Simulation summary

compound  case  theory  remark  result
GaN(10-10) with all top-layer Ga and N atoms singly terminated by NH2 and H, respectively  etch step *NH + HBr(g) → Br (held as an anion, near the surface but with no covalent bond to it) + *NH-H (HBr splitting its H-Br bond), 0.99 nm² surface cell  r2SCAN+rVV10  the saddle covers only a later part of the step; the saddle may be that of another motion; charges from the smooth valence density  Bader charge of the reacting Ga atom at the transition state 1.62 e; Bader charge of the reacting N atom at the transition state -1.58 e; Bader charge of the reacting Br atom at the transition state -0.70 e; Bader charge of the reacting H atom at the transition state 0.47 e
cleavage of the Al–CH3CH(CH2)CH3 bond in Al(CH3CH(CH2)CH3)(acac)* to form Al(acac)* and CH3CH(CH2)CH3* on Al/Ru-terminated RuAl(110)  acac: acetylacetonate  rev-vdW-DF2  this method missed its lab check  activation barrier from the adsorbed reactant 1.13 eV